Computed values

We ran SevenNet-l3i5 (machine-learned potential) on Hf3GeO8 (P-43m) (-2% biaxial strain in the (111) plane) and found that its volume is 10.7 Å³ per atom. We ran optB88-vdW on NbSnS₄ (P3̄m1) (remark: without LO-TO splitting) and found that its highest zone-center phonon frequency is 358 cm⁻¹.